Compound, Space group, Case, Theory, Remark, Result
Al₃Ni₂Ta, P4/mmm, -, DFT-PBEsol, -, enthalpy of formation -0.54 eV per atom
MoZr₅, C2/m, "(001) biaxial strain, ε = -1.2%", DFT-r2SCAN, -, mean atomic volume 21.6 Å³ per atom
SnMgCa, F4̄3m, -, DFT-PBEsol, -, computed band gap 0.60 eV
NbCdI4, C2/m, -, BEEF-vdW, -, DOS near EF (about ±0.2 eV) 0.770 states/eV per atom
Cs2Ca2AsP, P4mm, -, DFT-PBEsol, -, bulk modulus 23 GPa
SnNbHf₂, P4/mmm, -, DFT-PBEsol, -, lowest zone-center optical phonon frequency (negative if imaginary) 100.4 1/cm
InFe₂Ge, Fm3̄m, -, DFT (LDA), not the ground state, computed band gap 0.00 eV
ordered MgS₀.₆Se₀.₄, Cm, "(001) biaxial strain, ε = +1.2%", DFT-PBEsol, -, strain energy 1.252 meV/atom; avg. in-plane stress (+ = tension) 0.693 GPa
Ge₅SSe₃Te, R3m, -, DFT-r2SCAN, -, lowest zone-center optical phonon frequency (negative if imaginary) 34.73 1/cm
ordered AlSb₀.₆As₀.₄, Cm, -, DFT-PBEsol, without LO-TO splitting, highest phonon wavenumber at q = 0 (without LO–TO splitting) 342 1/cm
MgVGe, P4/nmm, at 4 GPa, SCAN, -, mean atomic volume 15.9 Å³ per atom
ZrGeO₄ (zirconium germanate), I4̄m2, -, SevenNet-l3i5 (machine-learned potential), -, elastic constant C44 39.50 GPa; polycrystalline Poisson's ratio ν (Hill average) 0.360; polycrystalline longitudinal sound velocity 6.866 km/s; transverse elastic wave velocity in the polycrystal 3.209 km/s; Debye characteristic temperature from elastic data 457.4 K